Relaxed structures from a DFT study of interstitial H near the interface of amorphous ZrO2 on amorphous Al2O3

They can include metastable forms and reference structures, such as a clean host or a free molecule. Learned potentials proposed many of the starting structures, and made any amorphous part.

A periodic cell (Al52HO158Zr40, charge -1), relaxed in r2SCAN:
251
Lattice="11 0 0 0 11 0 0 0 23.5601" pbc="T T T"
O 6.584 2.682 0.002
O 0.717 4.496 0.097
Al 3.294 7.112 0.091
Zr 0.032 6.542 0.161
O 9.633 3.082 0.349
Zr 4.629 2.216 0.435
Zr 1.118 9.437 0.387
O 3.738 5.379 0.538
O 7.143 7.265 0.476
O 2.317 0.112 0.561
Zr 8.162 1.86 0.968
O 10.117 8.261 1.065
Zr 8.057 8.921 1.069
Zr 4.483 9.954 1.056
O 1.696 7.525 1.248
O 4.392 7.735 1.431
O 8.597 10.958 1.42
O 0.844 1.896 1.613
O 7.37 4.941 1.579
O 6.317 9.788 1.77
Zr 5.346 5.721 1.903
O 4.299 1.037 1.996
O 4.943 3.625 2.015
Zr 10.915 3.73 2.029
O 10.188 5.818 2.138
O 0.763 9.776 2.391
O 6.875 1.537 2.639
O 3.328 9.841 2.718
Zr 2.058 0.564 2.755
O 9.183 3.214 2.975
O 1.469 4.248 3.109
Zr 10.618 7.99 3.086
O 8.495 8.891 3.121
Zr 2.987 7.901 3.267
O 3.914 6.094 3.39
O 6.66 6.645 3.382
Zr 8.275 5.245 3.456
Zr 7.394 10.725 3.495
Zr 5.135 2.355 3.616
O 1.266 7.019 3.873
O 3.26 1.558 4.121
O 9.062 0.7 4.154
O 6.802 3.877 4.197
O 9.38 6.907 4.448
O 0.955 0.745 4.463
O 6.012 9.493 4.45
Zr 2.538 4.986 4.569
O 4.289 3.874 4.716
Zr 8.327 2.501 4.924
Zr 7.437 7.888 4.885
H 9.074 4.288 4.963
O 10.887 8.96 4.957
O 6.45 1.401 5.185
O 3.41 8.37 5.188
Zr 10.377 10.852 5.498
O 8.415 9.69 5.616
O 1.728 3.41 5.678
O 7.442 5.941 5.736
Zr 2.329 1.425 5.984
Zr 5.732 4.706 5.98
O 9.957 1.94 6.247
O 1.567 5.959 6.172
Zr 10.848 7.233 6.165
Zr 4.768 9.453 6.16
O 4.143 0.422 6.302
O 4.141 5.913 6.473
O 10.204 5.34 6.553
O 7.564 3.374 6.744
O 6.485 8.294 6.67
O 1.308 10.879 6.784
O 4.783 3.238 7.216
Zr 0.739 4.164 7.279
Zr 5.797 1.432 7.409
Zr 8.391 5.119 7.511
O 1.098 8.116 7.507
Zr 7.843 9.627 7.585
O 9.938 10.459 7.553
O 7.786 0.76 7.705
Zr 2.882 6.916 7.669
O 9.274 7.583 7.66
O 1.568 2.34 7.946
O 5.825 10.36 7.923
O 6.361 5.292 7.999
O 3.756 8.755 7.985
Zr 9.535 1.587 8.248
O 9.974 3.674 8.413
Zr 0.749 9.909 8.469
O 1.565 5.486 8.578
O 3.992 1.029 8.902
Zr 5.046 4.217 9.042
O 6.178 2.446 9.226
O 4.076 6.085 9.444
O 10.997 0.737 9.535
O 8.638 5.6 9.506
O 8.434 9.385 9.55
Zr 4.33 10.076 9.533
Zr 2.265 1.789 9.794
O 3.177 3.672 9.841
O 2.204 10.446 9.845
Zr 9.468 7.495 9.887
O 8.927 2.17 10.141
O 0.068 8.742 10.066
O 5.811 8.516 10.159
O 2.287 7.441 10.346
Zr 2.09 5.38 10.544
O 0.776 3.74 10.637
Zr 9.598 4.06 10.601
O 5.843 10.978 10.694
Zr 5.653 1.917 11.12
O 5.59 4.074 11.082
O 10.666 6.103 11.079
Zr 4.491 7.298 11.081
Zr 7.293 9.646 11.202
Zr 10.179 0.862 11.47
O 3.733 1.617 11.473
O 3.707 9.152 11.469
O 8.449 7.854 11.585
Zr 1.582 8.99 11.582
O 1.297 1.46 11.761
O 8.215 0.372 11.969
O 8.25 4.491 12.133
O 3.276 5.933 12.223
O 6.179 6.594 12.221
O 10.17 2.74 12.285
Al 6.527 4.862 12.281
O 10.944 10.123 12.321
Al 0.876 3.19 12.363
Al 2.75 1.246 12.918
Al 10.791 6.314 12.855
O 6.48 2.143 12.962
O 1.154 7.483 13.039
Al 7.571 7.372 13.123
O 0.707 4.814 13.186
O 7.001 9.124 13.188
O 2.123 10.49 13.399
Al 8.121 1.372 13.537
O 2.224 2.922 13.538
O 9.131 6.342 13.682
Al 2.767 6.617 13.813
O 4.247 0.671 13.855
O 9.819 0.76 13.888
O 6.641 4.663 14.044
Al 8.426 4.584 14.128
O 3.573 8.212 14.15
Al 0.326 10.693 14.07
Al 5.629 1.557 14.425
Al 3.587 10.031 14.428
O 8.658 2.855 14.473
O 7.04 0.496 14.738
O 4.402 5.9 14.682
Al 1.549 4.09 14.835
O 6.798 7.337 14.917
Al 6.881 9.725 14.852
O 0.87 1.21 15.08
Al 10.235 2.139 15.1
O 1.967 5.833 15.249
Al 4.935 7.566 15.193
Al 5.43 4.656 15.309
O 5.207 9.515 15.442
O 10.835 9.659 15.418
O 10.851 3.849 15.473
O 5.233 2.867 15.554
O 8.25 9.2 15.838
O 8.444 5.233 15.958
O 3.045 10.76 15.958
Al 8.22 7.33 16.091
Al 2.205 1.321 16.225
O 2.403 3.184 16.165
O 9.996 7.096 16.388
O 9.657 1.241 16.52
Al 10.252 5.196 16.597
Al 9.345 10.437 16.557
Al 0.071 8.469 16.702
O 4.347 7.412 16.863
Al 2.263 6.246 16.991
O 5.878 4.918 17.059
Al 4.374 10.29 17.156
Al 5.509 2.427 17.311
O 1.639 7.917 17.345
O 5.273 0.76 17.353
O 7.252 2.853 17.525
Al 7.662 4.656 17.49
O 0.722 5.5 17.531
O 7.38 7.192 17.681
Al 8.518 1.668 17.765
O 10.358 9.705 17.837
O 8.036 10.988 17.819
O 2.493 1.532 17.931
Al 2.554 3.376 17.956
Al 5.638 7.652 18.013
O 9.578 4.355 18.079
O 3.208 5.178 18.056
O 5.59 9.38 18.213
O 3.016 10.052 18.39
O 4.419 3.167 18.572
Al 4.92 4.99 18.633
Al 2.156 8.649 18.882
Al 6.954 10.223 18.937
O 1.171 3.536 19.12
Al 0.155 5.046 19.206
O 7.621 5.123 19.227
O 9.119 2.068 19.34
Al 2.715 0.483 19.437
O 5.323 6.596 19.358
Al 8.035 6.954 19.449
Al 10.697 10.372 19.454
O 9.769 6.834 19.633
O 0.886 0.61 19.733
O 7.728 8.841 19.726
Al 8.802 3.846 19.764
O 0.696 8.975 19.847
O 1.154 6.228 20.149
O 3.067 7.912 20.167
O 6.711 0.432 20.283
O 2.784 1.986 20.445
Al 1.032 2.284 20.359
O 5.353 4.432 20.436
Al 4.005 3.206 20.579
Al 0.03 7.531 20.599
O 9.463 10.823 20.607
O 10.251 4.271 20.699
Al 8.264 1.303 20.764
O 3.765 10.618 20.761
Al 2.715 6.298 21.003
O 7.842 3.071 21.07
Al 5.731 6.066 21.176
O 7.284 6.936 21.159
O 2.989 4.508 21.328
Al 7.278 8.667 21.431
Al 3.984 8.858 21.393
Al 5.29 0.267 21.457
O 5.083 2.22 21.614
O 5.688 9.346 21.687
Al 6.397 3.442 21.905
O 4.337 6.935 21.936
O 0.465 2.403 22.04
O 0.068 8.037 22.302
Al 9.494 10.679 22.371
O 8.428 1.045 22.541
Al 10.35 3.855 22.47
O 6.376 5.066 22.6
O 1.958 6.333 22.644
O 8.423 9.297 22.604
O 9.405 5.513 22.933
O 3.129 8.902 23.044
Al 2.488 4.522 23.096
O 0.065 10.95 23.068
O 5.087 0.321 23.23
Al 1.26 1.494 23.448
O 2.754 2.747 23.414
Al 7.74 5.689 23.548

A periodic cell (Al52HO158Zr40, charge -1), relaxed in r2SCAN:
251
Lattice="11 0 0 0 11 0 0 0 23.5601" pbc="T T T"
O 0.714 4.484 0.117
Al 3.301 7.136 0.105
Zr 0.015 6.52 0.216
Zr 4.638 2.226 0.42
Zr 1.108 9.458 0.399
O 9.583 3.104 0.531
O 7.059 7.246 0.498
O 2.335 0.13 0.554
O 3.746 5.41 0.565
Zr 8.136 1.78 0.824
O 10.053 8.277 1.045
Zr 8.01 8.914 1.068
Zr 4.433 10.008 1.104
O 1.629 7.57 1.324
O 0.789 1.882 1.396
O 8.611 10.921 1.399
O 4.36 7.783 1.46
O 7.414 4.977 1.582
O 6.3 9.83 1.791
Zr 5.351 5.787 1.912
O 4.407 1.055 1.996
O 4.999 3.652 2.004
O 10.171 5.894 2.145
Zr 0.082 3.626 2.234
O 0.639 9.886 2.352
O 7.004 1.618 2.618
O 3.229 9.887 2.73
Zr 1.879 0.722 2.763
O 1.7 4.49 2.923
Zr 10.611 8.065 3.05
O 8.487 8.934 3.127
Zr 8.343 5.341 3.348
Zr 2.969 7.95 3.297
O 3.971 6.165 3.421
O 6.67 6.697 3.383
H 0.73 2.361 3.508
Zr 7.421 10.768 3.483
Zr 5.177 2.366 3.583
O 9.464 3.602 3.585
O 1.228 7.113 3.959
O 3.245 1.624 4.07
O 9.104 0.717 4.205
O 6.94 3.922 4.218
O 9.381 6.956 4.411
O 6.035 9.542 4.471
O 1.093 0.437 4.603
Zr 2.66 4.958 4.555
O 4.408 3.892 4.701
Zr 7.459 7.921 4.886
Zr 8.361 2.501 5.003
O 10.857 8.949 4.993
O 6.502 1.411 5.146
O 3.426 8.358 5.227
O 1.798 3.375 5.616
Zr 10.393 10.815 5.566
O 7.519 5.98 5.742
O 8.434 9.69 5.652
Zr 2.372 1.387 5.972
Zr 5.847 4.733 5.978
Zr 10.935 7.137 6.036
O 1.627 5.896 6.141
Zr 4.788 9.445 6.164
O 4.191 0.429 6.266
O 10.062 1.95 6.286
O 10.198 5.177 6.294
O 4.203 5.901 6.481
O 7.721 3.446 6.709
O 6.504 8.303 6.685
O 1.356 10.902 6.933
O 4.868 3.243 7.19
Zr 0.753 4.125 7.195
Zr 5.789 1.419 7.422
Zr 8.502 5.254 7.547
O 1.106 8.07 7.453
Zr 7.822 9.682 7.596
O 9.936 10.43 7.607
O 7.811 0.803 7.66
Zr 2.907 6.9 7.65
O 9.367 7.328 7.674
O 1.595 2.363 7.927
O 5.834 10.366 7.939
O 6.446 5.276 7.996
O 3.767 8.748 7.998
Zr 9.579 1.619 8.261
O 10.021 3.742 8.435
O 1.564 5.459 8.537
Zr 0.765 9.84 8.483
O 3.979 0.997 8.878
Zr 5.097 4.218 9.024
O 6.179 2.415 9.225
O 4.101 6.067 9.434
O 0.026 0.748 9.538
O 8.414 9.301 9.521
O 8.603 5.585 9.589
Zr 4.319 10.055 9.559
Zr 2.258 1.768 9.774
O 3.222 3.643 9.801
Zr 9.48 7.451 9.919
O 2.204 10.413 9.878
O 8.944 2.176 10.134
O 0.07 8.7 10.1
O 5.804 8.504 10.171
O 2.308 7.422 10.332
Zr 2.132 5.344 10.487
Zr 9.617 4.061 10.624
O 0.822 3.726 10.653
O 5.85 10.967 10.692
Zr 5.643 1.906 11.122
O 5.615 4.061 11.071
O 10.666 6.07 11.106
Zr 4.493 7.277 11.093
Zr 7.298 9.624 11.203
Zr 10.2 0.853 11.472
O 3.727 1.596 11.461
O 3.712 9.127 11.493
O 8.464 7.853 11.613
Zr 1.587 8.963 11.6
O 1.303 1.445 11.769
O 8.227 0.352 11.954
O 8.261 4.468 12.161
O 3.266 5.908 12.216
O 6.187 6.574 12.223
O 10.187 2.728 12.286
Al 6.539 4.843 12.287
O 10.954 10.113 12.32
Al 0.896 3.178 12.374
Al 2.754 1.227 12.918
Al 10.793 6.286 12.88
O 6.481 2.12 12.959
Al 7.57 7.358 13.133
O 1.152 7.458 13.051
O 0.692 4.784 13.228
O 6.981 9.109 13.184
O 2.125 10.472 13.408
Al 8.122 1.349 13.532
O 2.237 2.904 13.551
O 9.125 6.326 13.7
O 4.253 0.649 13.847
Al 2.763 6.589 13.816
O 9.82 0.744 13.883
O 6.633 4.637 14.052
Al 8.419 4.563 14.14
Al 0.327 10.679 14.071
O 3.564 8.189 14.155
Al 5.631 1.537 14.426
Al 3.589 10.012 14.435
O 8.655 2.832 14.474
O 7.04 0.474 14.736
O 4.395 5.875 14.678
Al 1.538 4.075 14.848
O 6.787 7.319 14.917
Al 6.867 9.704 14.851
O 0.865 1.196 15.085
Al 10.23 2.122 15.103
Al 4.924 7.542 15.196
Al 5.418 4.63 15.314
O 1.961 5.818 15.262
O 5.195 9.497 15.444
O 10.826 9.637 15.406
O 10.843 3.826 15.503
O 5.229 2.839 15.563
O 8.236 9.176 15.836
O 8.43 5.209 15.969
O 3.046 10.76 15.962
Al 8.209 7.303 16.09
Al 2.195 1.315 16.232
O 2.398 3.174 16.173
O 9.985 7.076 16.385
O 9.647 1.217 16.515
Al 9.331 10.416 16.547
Al 10.24 5.179 16.614
Al 0.063 8.447 16.689
O 4.337 7.379 16.863
Al 2.247 6.237 17.001
O 5.856 4.887 17.071
Al 4.35 10.288 17.175
Al 5.495 2.416 17.329
O 1.633 7.912 17.345
O 5.266 0.746 17.388
O 7.243 2.838 17.544
Al 7.646 4.647 17.509
O 0.701 5.508 17.552
O 7.366 7.153 17.679
Al 8.513 1.651 17.76
O 10.345 9.677 17.82
O 8.024 10.971 17.812
O 2.466 1.526 17.941
Al 2.527 3.371 17.965
Al 5.626 7.629 18.012
O 9.558 4.354 18.099
O 3.185 5.168 18.069
O 5.563 9.357 18.205
O 2.985 10.052 18.403
O 4.388 3.153 18.584
Al 4.891 4.974 18.642
Al 2.135 8.64 18.891
Al 6.926 10.208 18.919
O 1.133 3.543 19.113
Al 0.123 5.059 19.235
O 9.141 2.046 19.33
O 7.601 5.103 19.252
O 5.307 6.581 19.364
Al 10.678 10.346 19.427
Al 2.666 0.487 19.452
Al 8.018 6.93 19.458
O 9.755 6.808 19.648
O 0.836 0.609 19.721
O 7.69 8.811 19.703
Al 8.797 3.825 19.78
O 0.671 8.958 19.85
O 1.132 6.222 20.185
O 3.045 7.909 20.182
O 6.69 0.41 20.269
Al 0.945 2.294 20.342
O 5.314 4.423 20.445
O 2.705 1.994 20.468
Al 3.941 3.203 20.596
Al 0.005 7.521 20.627
O 9.418 10.759 20.555
Al 8.252 1.265 20.718
O 10.227 4.242 20.742
O 3.715 10.628 20.774
O 7.798 3.018 21.031
Al 2.688 6.307 21.039
Al 5.705 6.067 21.179
O 7.266 6.93 21.176
Al 5.258 0.265 21.444
O 2.966 4.526 21.356
Al 7.239 8.666 21.409
Al 3.95 8.868 21.405
O 5.046 2.201 21.579
O 5.655 9.351 21.65
Al 6.355 3.442 21.84
O 0.406 2.391 22.038
O 4.324 6.945 21.951
O 0.033 8.016 22.324
Al 9.512 10.602 22.311
O 8.474 1.006 22.483
Al 10.334 3.841 22.573
O 6.364 5.049 22.583
O 8.373 9.284 22.597
O 1.955 6.358 22.695
O 0.102 10.899 22.947
O 9.388 5.494 22.955
Al 2.474 4.541 23.133
O 3.11 8.909 23.061
O 5.082 0.319 23.221
Al 1.31 1.467 23.325
O 2.775 2.756 23.383
O 6.572 2.678 23.493
Al 7.718 5.701 23.516

A periodic cell (Al52HO158Zr40, charge +1), relaxed in r2SCAN:
251
Lattice="11 0 0 0 11 0 0 0 23.5601" pbc="T T T"
O 0.751 4.509 0.141
Zr 0.042 6.525 0.188
Zr 1.144 9.447 0.232
O 2.324 0.149 0.527
Zr 4.653 2.221 0.458
O 9.639 3.105 0.53
O 3.86 5.383 0.51
O 6.941 7.171 0.538
Zr 8.152 1.805 0.801
O 9.857 8.096 1.008
Zr 7.937 8.853 1.023
Zr 4.429 10.022 1.077
O 4.312 7.772 1.437
O 8.514 10.907 1.379
O 1.38 7.661 1.46
O 0.812 1.909 1.63
O 7.494 4.953 1.6
O 6.242 9.761 1.779
Zr 5.427 5.775 1.902
O 5.058 3.657 2.029
O 4.522 1.018 2.054
O 10.291 5.772 2.127
Zr 0.037 3.806 2.201
O 0.5 9.937 2.202
O 7.082 1.693 2.623
Zr 1.779 0.446 2.726
O 3.15 9.851 2.685
Zr 10.609 8.073 2.937
O 1.71 4.164 3.144
O 8.482 8.949 3.093
Zr 2.947 7.864 3.218
Zr 8.323 5.316 3.424
O 3.937 6.1 3.359
O 6.674 6.679 3.37
Zr 7.423 10.781 3.359
Zr 5.282 2.4 3.601
O 9.546 3.581 3.637
H 2.598 2.642 3.698
O 3.101 1.829 3.942
O 1.222 6.981 3.981
O 6.966 3.922 4.228
O 9.022 0.631 4.299
O 9.435 6.95 4.334
O 0.944 0.73 4.522
O 6.121 9.622 4.479
O 4.446 3.878 4.736
Zr 2.75 4.993 4.695
O 0.005 9.026 4.788
Zr 7.485 7.946 4.886
Zr 8.371 2.473 5.07
O 3.448 8.377 5.073
O 6.474 1.489 5.173
Zr 10.376 10.771 5.604
O 1.802 3.405 5.692
O 7.558 5.987 5.712
Zr 0.112 7.167 5.827
O 8.605 9.448 5.78
Zr 5.867 4.753 6.026
O 4.132 0.454 6.11
Zr 2.299 1.403 6.075
Zr 4.771 9.445 6.109
O 1.683 5.903 6.204
O 10.048 1.939 6.31
O 10.223 5.407 6.465
O 4.171 5.899 6.456
O 6.428 8.273 6.62
O 7.761 3.498 6.724
O 1.304 10.834 6.818
O 4.893 3.241 7.203
Zr 0.71 4.151 7.266
Zr 5.776 1.381 7.422
O 1.013 8.055 7.427
O 7.789 0.748 7.612
Zr 8.47 5.331 7.627
O 9.936 10.43 7.642
Zr 7.833 9.514 7.68
Zr 2.884 6.889 7.754
O 1.56 2.324 7.921
O 8.921 7.505 7.932
O 3.7 8.758 7.925
O 5.791 10.328 7.885
O 6.412 5.295 8.006
Zr 9.515 1.591 8.286
O 9.994 3.735 8.443
Zr 0.735 9.837 8.512
O 1.536 5.444 8.583
O 3.916 0.963 8.771
Zr 5.088 4.173 9.053
O 6.157 2.362 9.235
O 4.111 6.041 9.425
O 0.017 0.749 9.545
Zr 4.301 10.046 9.517
O 8.456 9.494 9.649
O 8.593 5.565 9.658
Zr 2.247 1.764 9.796
O 3.205 3.643 9.793
O 2.194 10.413 9.865
Zr 9.421 7.487 9.989
O 5.819 8.499 10.115
O 0.071 8.696 10.09
O 8.92 2.168 10.154
O 2.319 7.42 10.242
Zr 2.114 5.344 10.536
O 0.822 3.708 10.658
Zr 9.616 4.052 10.657
O 5.806 10.964 10.651
O 5.63 4.034 11.086
O 10.666 6.073 11.12
Zr 4.527 7.27 11.07
Zr 5.694 1.887 11.171
Zr 7.254 9.665 11.249
O 3.749 1.589 11.422
Zr 10.173 0.835 11.489
O 3.714 9.103 11.463
Zr 1.591 8.951 11.6
O 8.409 7.881 11.651
O 1.314 1.429 11.768
O 8.172 0.398 11.993
O 8.267 4.454 12.196
O 3.27 5.94 12.202
O 6.18 6.559 12.231
O 10.196 2.71 12.301
Al 6.541 4.825 12.317
O 10.963 10.107 12.318
Al 0.905 3.158 12.383
Al 2.778 1.219 12.9
Al 10.792 6.283 12.894
O 6.486 2.156 13.011
O 1.163 7.456 13.031
O 0.717 4.783 13.213
Al 7.539 7.364 13.165
O 6.933 9.118 13.219
O 2.14 10.467 13.409
O 2.265 2.9 13.542
Al 8.124 1.364 13.58
O 9.123 6.336 13.716
O 4.289 0.631 13.802
Al 2.776 6.596 13.818
O 9.823 0.736 13.888
O 6.633 4.629 14.084
Al 0.341 10.683 14.074
Al 8.423 4.567 14.172
O 3.579 8.193 14.157
Al 5.628 1.536 14.445
Al 3.608 10.018 14.439
O 8.672 2.837 14.504
O 4.394 5.855 14.668
O 7.036 0.483 14.777
Al 1.554 4.091 14.843
O 6.782 7.31 14.933
Al 6.862 9.712 14.886
O 0.88 1.209 15.071
Al 10.252 2.131 15.107
Al 4.923 7.525 15.197
Al 5.405 4.606 15.334
O 1.964 5.837 15.261
O 10.842 9.644 15.41
O 10.861 3.843 15.503
O 5.192 9.497 15.483
O 5.221 2.8 15.619
O 8.246 9.174 15.842
O 8.448 5.214 15.988
O 3.103 10.832 15.955
Al 8.227 7.299 16.085
Al 2.201 1.351 16.226
O 2.408 3.201 16.175
O 10.001 7.079 16.395
O 9.684 1.226 16.522
Al 9.343 10.423 16.548
Al 10.267 5.193 16.626
Al 0.072 8.454 16.693
O 4.308 7.33 16.857
Al 2.291 6.259 16.999
O 5.856 4.891 17.079
Al 4.352 10.301 17.189
O 1.642 7.924 17.347
Al 5.521 2.388 17.383
Al 7.645 4.68 17.524
O 5.336 0.705 17.556
O 7.262 2.858 17.572
O 0.734 5.52 17.569
O 7.368 7.135 17.667
Al 8.542 1.671 17.754
O 10.355 9.685 17.825
O 8.034 10.996 17.795
O 2.465 1.55 17.94
Al 2.521 3.391 17.97
Al 5.62 7.599 17.988
O 9.587 4.383 18.128
O 3.187 5.172 18.101
O 5.521 9.316 18.2
O 2.97 10.077 18.394
O 4.391 3.148 18.601
Al 4.893 4.964 18.64
Al 6.852 10.274 18.844
Al 2.135 8.661 18.879
O 1.151 3.552 19.148
Al 0.138 5.057 19.237
O 9.164 2.048 19.333
O 7.616 5.127 19.276
Al 2.658 0.513 19.442
O 5.319 6.57 19.355
Al 8.029 6.977 19.436
Al 10.677 10.37 19.424
O 7.658 8.867 19.638
O 0.833 0.631 19.743
O 9.756 6.865 19.666
Al 8.804 3.829 19.78
O 0.69 8.99 19.86
O 3.042 7.905 20.17
O 6.683 0.424 20.269
O 1.105 6.218 20.255
Al 0.957 2.305 20.383
O 5.321 4.417 20.449
O 2.713 1.998 20.489
Al 3.946 3.208 20.591
Al 0.013 7.563 20.623
O 9.428 10.758 20.579
Al 8.254 1.263 20.698
O 10.237 4.231 20.757
O 3.721 10.643 20.754
O 7.801 3.012 21.024
Al 2.693 6.303 21.024
Al 5.779 6.06 21.125
O 7.29 6.99 21.159
Al 7.235 8.73 21.335
Al 3.968 8.905 21.336
Al 5.255 0.293 21.436
O 2.968 4.53 21.378
O 5.035 2.215 21.612
O 5.652 9.379 21.661
Al 6.359 3.441 21.829
O 4.39 6.944 21.893
O 0.439 2.409 22.102
O 0.117 8.096 22.337
Al 9.483 10.613 22.33
O 8.455 1.02 22.48
O 6.432 5.051 22.543
Al 10.347 3.85 22.557
O 8.346 9.282 22.588
O 2.032 6.405 22.756
O 9.416 5.507 22.956
O 3.143 8.898 23.026
O 0.044 10.937 23.036
Al 2.522 4.549 23.148
O 5.067 0.33 23.223
Al 1.29 1.548 23.463
O 6.574 2.695 23.508
O 2.769 2.776 23.487
Al 7.742 5.689 23.521
Al 3.542 7.098 23.508
